Simulation summary

[r2SCAN] MoZnO₄ [#12], neutral Kr interstitial, pure-element reservoirs, 24-atom supercell: E_form = 2.60 eV
[r2SCAN] InAuSc(101̄0) surface [#194], film thickness 8.3 Å: workfunction = 3.19 eV
[r2SCAN] MgZn3Se3Te [P3m1], neutral Te-on-Se antisite (next to 1 Mg and 3 Zn), 32-atom cell, from the pure elements: E_form = 0.63 eV
[r2SCAN] Mg3Cd3Zn2O8 [Amm2], neutral Mg vacancy (site 2 of 3), 32-atom cell: mean radial displacement of the defect's first coordination shell (positive outward) = 0.209 Å, largest displacement of a host atom = 0.510 Å
[HSE06] Ag₃PTe₄(100) surface [#31], film thickness 8.7 Å: avg. NN distance rNN = 2.611 Å, slab thickness between the outermost nuclei = 8.014 Å, shortest interatomic contact = 2.498 Å
[r2SCAN] Na2MnNiO4 [P2/m], neutral Mn vacancy, 32-atom cell: net μ_spin per cell = 13 Bohr magnetons, maximum local spin moment = 2.852 Bohr magnetons
[PBEsol] FrNa2Bi [Pmmn]: volume = 40.7 Å³ per atom
[HSE06] AlGa₃P₃As [#25]: theoretical widest DOS gap near the Fermi level EF = 2.139 eV, theoretical E_gap (HOMO-LUMO) = 2.139 eV
[HLE17] 2H-VSe₂ [#194], two-dimensional (2D) nanosheet, 3 layers thick: electronic DOS in a window of about ±0.2 eV centered on the Fermi energy = 0.208 states/eV per atom, electron spin polarization in an energy window around EF = 98.95 %, maximum local spin moment = 1.795 Bohr magnetons
[HSE06] NbTa₂O₆(001) surface [#136], film thickness 13.0 Å (remark: doubtful: it includes the strain energy of another functional's geometry): γ_surf = 1.91 J/m^2
[r2SCAN] Sn₂GeC [#12]: ΔEf = 0.53 eV atom⁻¹
[SevenNet-l3i5 (machine-learned potential)] Y₆AsBi₄Sb [#5]: ΔEf = -1.03 eV atom⁻¹
[PBEsol+DMFT] FeHfB₄ [#65], neutral B monovacancy (site 3 of 3), 24 atoms per supercell: maximum long-time d-shell magnetic moment in the paramagnetic phase = 0.238 Bohr magnetons, largest instantaneous d-shell moment m_inst = 1.709 Bohr magnetons
[r2SCAN] Cd₂MgS₃(001) surface [#71], film thickness 11.3 Å: theoretical electronic band gap = 0.94 eV
[PBE0-1/3] S4O15I2 [P1]: theoretical widest DOS gap near the Fermi level EF = 5.285 eV, theoretical E_gap (HOMO-LUMO) = 5.285 eV
[PBEsol] Mg2YAg [Cmcm], Sc substituting for Y, 1 in 8: electronic DOS in a window of about ±0.4 eV centered on the Fermi energy = 0.654 states/eV per atom
[r2SCAN+SOC] AgMgBa(100) surface [#129], film thickness 9.4 Å: γ_surf = 0.54 J/m^2
[r2SCAN+SOC] ZnCuHf(101̄0) surface [#189], film thickness 5.8 Å: theoretical electronic band gap = 0.00 eV
[r2SCAN+rVV10] Sn3O4 [P21/c], Cu substituting for Sn (6-fold site), 1 in 12: ΔE_sub = 4.90 eV
[r2SCAN+SOC] Cu5Si2S7 [P1], As substituting for Si, 1 in 4: electronic DOS in a window of about ±0.4 eV centered on the Fermi energy = 0.385 states/eV per atom
[r2SCAN+D3(BJ)-ATM] InGa4P5 [R3m], (11-20) surface, 5.9 Å film (remark: doubtful: it includes the strain energy of another functional's geometry): γ_surf = 0.99 J/m^2
[r2SCAN] Ir₄MnCa₂P₃ [#115], Cu atom occupying an Ir lattice site (site 2 of 3), dopant: Cu, 12.5% (remark: not the ground state): electronic DOS in a window of about ±0.4 eV centered on the Fermi energy = 0.493 states/eV per atom, electron spin polarization in an energy window around EF = -1.45 %, net μ_spin per cell = 7.551 Bohr magnetons, maximum local spin moment = 3.637 Bohr magnetons
[PBEsol] Sc4CNSe2 [P2/m], neutral Sc vacancy (next to 2 C and 1 N), 32-atom cell, from the pure elements: E_form = 4.57 eV
[r2SCAN+SOC] SnPd₂Ti₂ [#166]: net magnetization = 0.42 Bohr magnetons per atom
[PBEsol] NbTa₄Ti₃C₄ [#156], neutral Ti-on-Ta antisite (site 3 of 4), 48 atoms per supercell: electronic DOS in a window of about ±0.4 eV centered on the Fermi energy = 0.689 states/eV per atom
[PBEsol] AlZnIr₂(110) surface [#225], film thickness 12.7 Å (remark: doubtful): electronic DOS in a window of about ±0.2 eV centered on the Fermi energy = 0.579 states/eV per atom
[TASK] Ge₃Si₃N₈ [#174], C atom occupying a Ge lattice site, on 1 of 6 sublattice sites: median optical excitation energy = 11.11 eV
[r2SCAN] RhIrBaB₂ [#119], P atom occupying a B lattice site, on 1 of 10 sublattice sites: electronic DOS in a window of about ±0.4 eV centered on the Fermi energy = 0.277 states/eV per atom
[HSE06] AlCdSbSe(112̄0) surface [#160], film thickness 15.2 Å: theoretical minimum direct band gap = 1.698 eV
[r2SCAN] Hg₃TeSe₂ [#36]: density ρ = 7.774 g/cm³, avg. NN distance rNN = 2.713 Å, cell length a = 13.40 Å, unit-cell parameter b = 7.725 Å, length of lattice vector c = 7.324 Å, mean Te–neighbor distance (4 nearest neighbors) = 2.835 Å
[HSE06] Sn₃Ge₇Si₂ [#5], neutral Sn monovacancy (next to 2 Ge and 2 Sn), 36 atoms per supercell: electronic DOS in a window of about ±0.4 eV centered on the Fermi energy = 0.088 states/eV per atom
[PBEsol] AlAu₅Mg [#123], Ag atom occupying an Au lattice site (12-fold site), on 1 of 20 sublattice sites: ΔE_sub = 0.19 eV